First-principles data

An O atom (bonded to 1 In, 1 Ga and 1 Zn; to 2 In, 1 Ga and 1 Zn without the defect; 3.32 Å from the defect) at interstitial H (charge -1; as a hydroxyl; nearest metals Zn at 2.4 Å, Ga at 2.5 Å, Ga at 2.5 Å, In at 2.7 Å and Zn at 3.2 Å) in amorphous form of InGaZnO4 was studied in r²SCAN (remark: such values missed their lab check; a learned potential made the glass; metals trap two of the electrons, and in HSE06 such forms are almost never as stable as charge +1; includes a lasting rearrangement of the glass), where its oxygen-17 quadrupolar coupling C_Q equals 5.69 MHz and its quadrupolar asymmetry parameter ηQ equals 0.19.
Within LAK on r2SCAN geometries, an O atom (bonded to 1 In and 2 Ga at 1.83 to 2.12 Å) in a-InGaO (In:Ga = 1:5) (undefected host, quenched structure no. 2) (remark: such values missed their lab check; a learned potential made the glass) is found to have an oxygen-17 quadrupolar coupling C_Q of 5.96 MHz.
An O atom (bonded to 3 Ga at 1.84 to 2.25 Å) in amorphous form of Ga2O3 (undefected host, quenched structure no. 4) was studied in LAK on r2SCAN geometries (remark: such values missed their lab check; a learned potential made the glass), where its oxygen-17 quadrupolar coupling C_Q equals 5.75 MHz.
An O atom (bonded to 3 In and 1 Zn; to 2 In, 1 Ga and 1 Zn without the defect; 2.71 Å from the defect) at an O vacancy (charge +2; the missing O was bonded to 3 In and 1 Zn; nearest metals In at 2.2 Å, In at 2.2 Å, In at 2.4 Å, Zn at 2.9 Å and In at 3.6 Å) in amorphous In-Ga-Zn-O (In:Ga:Zn = 2:1:1) was studied in r²SCAN (remark: such values missed their lab check; a learned potential made the glass; includes a lasting rearrangement of the glass), where its oxygen-17 quadrupolar coupling C_Q equals 2.07 MHz and its quadrupolar asymmetry parameter ηQ equals 0.52.
An O atom (bonded to 2 In and 1 Zn; to 2 In and 2 Zn without the defect; 2.85 Å from the defect) at an O vacancy (charge +2; the missing O was bonded to 4 In; nearest metals In at 2.4 Å, In at 2.4 Å, In at 2.5 Å, In at 2.7 Å and Zn at 3.0 Å) in amorphous In-Zn oxide (In:Zn = 1:2) was studied in LAK on r2SCAN geometries (remark: such values missed their lab check; a learned potential made the glass; the structure isn't a minimum in HSE06; the sign means little, as η is near 1), where its oxygen-17 quadrupolar coupling C_Q equals -4.55 MHz.
Within r²SCAN, an O atom (bonded to 3 In and 1 Zn; 3.67 Å from the defect) at an O vacancy holding one H (charge -1; as H on metal; the missing O was bonded to 1 In and 3 Zn; nearest metals Zn at 1.8 Å, Zn at 2.1 Å, In at 2.2 Å, Zn at 2.4 Å and Zn at 3.3 Å) in a-InZnO (In:Zn = 1:1) (remark: such values missed their lab check; a learned potential made the glass; it may ionize in a larger cell; metals trap two of the electrons, and in HSE06 such forms are almost never as stable as charge +1) is found to have an oxygen-17 quadrupolar coupling C_Q of 2.68 MHz and a quadrupolar asymmetry parameter ηQ of 0.75.
Within LAK on r2SCAN geometries, an O atom (bonded to 1 In and 3 Zn at 1.90 to 2.22 Å) in a-InZnO (In:Zn = 1:3) (undefected host, quenched structure no. 2) (remark: such values missed their lab check; a learned potential made the glass) is found to have an oxygen-17 quadrupolar coupling C_Q of 3.14 MHz.
An O atom (bonded to 2 In and 1 Zn; 3.17 Å from the defect) at an O vacancy (charge +2; the missing O was bonded to 1 Ga and 3 Zn; nearest metals Zn at 2.2 Å, Ga at 2.5 Å, Zn at 2.6 Å, Zn at 2.7 Å and Zn at 3.4 Å) in amorphous In-Ga-Zn-O (In:Ga:Zn = 1:3:6) was studied in LAK on r2SCAN geometries (remark: such values missed their lab check; a learned potential made the glass), where its oxygen-17 quadrupolar coupling C_Q equals 5.03 MHz.
Within LAK on r2SCAN geometries, an O atom (of a hydroxyl; neighbours Zn at 2.07 Å (which has 4 O), Zn at 2.08 Å (4 O), In at 2.30 Å (5 O); H at 0.973 Å; 0.97 Å from the defect) at an O vacancy holding two H (charge +2; as one H on metal and a hydroxyl; the missing O was bonded to 3 In; nearest metals In at 2.1 Å, In at 2.2 Å, In at 2.9 Å, Zn at 3.5 Å and In at 3.6 Å) in a-InZnO (In:Zn = 1:5) (remark: such values missed their lab check; a learned potential made the glass) is found to have an oxygen-17 quadrupolar coupling C_Q of -5.66 MHz and a quadrupolar asymmetry parameter ηQ of 0.34.
An O atom (bonded to 2 In and 1 Zn; to 2 In and 2 Zn without the defect; 1.64 Å from the defect) at interstitial H (charge -1; as a hydroxyl; nearest metals In at 2.5 Å, In at 2.6 Å, Zn at 2.6 Å, Zn at 2.8 Å and In at 2.9 Å) in amorphous In-Ga-Zn-O (In:Ga:Zn = 1:1:2) was studied in r²SCAN (remark: such values missed their lab check; a learned potential made the glass; metals trap two of the electrons, and in HSE06 such forms are almost never as stable as charge +1), where its oxygen-17 quadrupolar coupling C_Q equals -3.38 MHz and its quadrupolar asymmetry parameter ηQ equals 0.51.
An O atom (bonded to 3 In and 1 Ga; 3.21 Å from the defect) at an O vacancy (charge +2; the missing O was bonded to 2 In and 1 Ga; nearest metals In at 2.0 Å, In at 2.4 Å, Ga at 2.6 Å, Ga at 3.0 Å and Ga at 3.4 Å) in amorphous In-Ga-Zn-O (In:Ga:Zn = 3:2:1) was studied in r²SCAN (remark: such values missed their lab check; a learned potential made the glass), where its oxygen-17 quadrupolar coupling C_Q equals 2.98 MHz and its quadrupolar asymmetry parameter ηQ equals 0.39.
An O atom (bonded to 4 In at 2.14 to 2.30 Å) in amorphous form of In2O3 (undefected host, quenched structure no. 3) was studied in r2SCAN with semicore states (remark: such values missed their lab check; a learned potential made the glass), where its oxygen-17 quadrupolar coupling C_Q equals -2.36 MHz.